Calculated properties

Formula; System; Method; Remark; kB T² d ln k_des/dT for molecular desorption at 250 °C [eV]; log10(k_des/s⁻¹) for molecular desorption at 150 °C; log10(k_des/s⁻¹) for molecular desorption at 250 °C; log10(k_des/s⁻¹) for molecular desorption at 350 °C
methylated amorphous SiO2 with 2.8 Si-CH3/nm² and 1.4 OH/nm² (model of SiOCH); (diethylamino)trimethylsilane adsorbed, 1.45 nm² supercell; transition-state theory on ωB97M-V//r2SCAN+rVV10; "not checked against measurements; one patch of a glass that a learned potential made; the slab may have a lower form"; 0.78; 9.5; 11.3; 12.5